Within hybrid DFT (HSE06), Be2(NH3)B2N2F4 (P3) (carriers: holes) (remark: or more) is found to have a largest principal hole effective mass (HSE06) of 50 mₑ.